Computed values

When the band of the scissor of SiH2 bonded to two Si (one mode per cell) at the reacting site before the step Cl* + H* → HCl(g) (with both atoms from the first of two neighbouring top atoms that aren't dimerised (SiH-Cl and SiH-H); each site atom also has an outer H) on otherwise hydrogen-saturated 2×1 silicon (001) surface (computational cell 2.4 nm² in area) is calculated with r2SCAN+rVV10, the harmonic frequency ω is 905 1/cm and the harmonic frequency with H replaced by D is 653 1/cm. We ran PBEsol on the band of the symmetric Si-Cl stretch of Cl bonded to Si (mixed with the skeletal bend at SiH bonded to two Cl and O; one mode per cell) at the reacting site after the step O-H* + SiHCl3 → O-SiHCl2* + HCl on amorphous SiO₂ with a surface OH density of 4.1 nm⁻² (computational cell 1.5 nm² in area) (remark: such values missed their lab check in r2SCAN+rVV10; one small patch, and a learned potential made the glass; the product may have lower forms; less sure, as it couples to atoms that were held) and found that its harmonic frequency ω is 491 1/cm. When the (Si_N–Al_Si) defect complex in beta-Si₃N₄ (charge +4, Cs symmetry, local vibrational mode: the 3rd highest of 3, mostly of atoms other than the defect's Al, in a phonon gap) is calculated with PBEsol at r2SCAN's lattice (remark: its lab check passed, but had no case like this; may lie within the host's longitudinal optical band), the harmonic frequency ω is 770 1/cm. We ran HSE06 at r2SCAN's lattice on the (Hᵢ–V_Al) defect complex in alpha-Al₂O₃ (charge -2, C1 symmetry, local vibrational mode: the highest of 3, mainly a stretch of O-H) and found that its harmonic frequency ω is 3472 1/cm. We ran RPBE at r2SCAN's lattice on the (Sr_Hf–N_O) defect complex in m-HfO₂ (charge -1, at a 3-fold site of O, C1 symmetry, local vibrational mode: the only one) (remark: its lab check passed, but had no case like this; may lie within the host's longitudinal optical band) and found that its harmonic frequency ω is 820 1/cm. When the band of the up-and-down vibration of H bonded to three Ru (one mode per cell) at the reacting site before the step Br* + H* → HBr (earlier: HBr dissociates at a bond to H) on bare Ru(0001) (1.0 nm² cell) is calculated with r2SCAN+rVV10 (remark: such values missed their lab check in r2SCAN+rVV10), the harmonic frequency ω is 1138 1/cm and the harmonic frequency with H replaced by D is 805 1/cm.